Calculated properties

crystal & symmetry & system & method & remark & result \\
\hline
YLuF$_{6}$ & Fm$\bar{3}$m & - & rSCAN & - & formation energy referenced to the Pm$\bar{3}$m phases of LuF$_{3}$ and YF$_{3}$ -0.178 meV/atom \\
InGaTe2 & P-3m1 & sheet, 3 layers & HSE06+D3 & doubtful & valence band maximum below the vacuum level 5.3 eV \\
KAsSeO6 & P312 & - & SevenNet-0 (machine-learned potential) & - & B$_{0}$ 65 GPa \\
Ti4Ag3Au3 & Cmmm & - & N12 & doubtful: it includes the strain energy of another functional's geometry & ΔE$_{f}$ -0.1 eV per atom \\
Mg4Sc3Ag & P4/mmm & Ti substituting for Sc (14-fold site), 1 in 12 & HSE06 & doubtful: the cells may be in different spin or electronic states, so their differences needn't come from the stated change & density of states within about 0.4 eV of the Fermi energy 0.504 states/eV per atom \\
Ta$_{3}$W$_{3}$Mo$_{2}$ & Immm & (100)-oriented surface, 8.0 Å slab & r2SCAN & - & E$_{surf}$ 3.8 J m-2 \\
cinnabar-type HgTe & - & substitutional calcium on the mercury site, 1/12 substitution & HSE06 & doubtful: it includes the strain energy of another functional's geometry & substitution energy E$_{sub}$ -2.6 eV \\
La3Cu4AlIn3 & R3m & - & PBEsol & - & density of states within about 0.4 eV of the Fermi energy 0.514 states/eV per atom; formation energy referenced to the I$\bar{4}$3m phases of La$_{3}$Cu$_{4}$Al$_{4}$ and La$_{3}$Cu$_{4}$In$_{4}$ 2.524 meV/atom \\